Calculated properties

Task: estimate the r²SCAN result for an O vacancy decorated with 2 H atoms close to the a-Al2O3/bixbyite-In2O3(001) interface (1.9 angstroms inside the Al2O3 (amorphous) from interface 1) (remark: one site in one model; one charge is only metastable; the passivant doesn't stay bonded at the defect; includes a wider rearrangement of the stack; the same calculation in HSE06 missed its lab check).
Answer: thermodynamic charge transition level ε(+4/+2) above the valence-band maximum of bixbyite In2O3 2.05 eV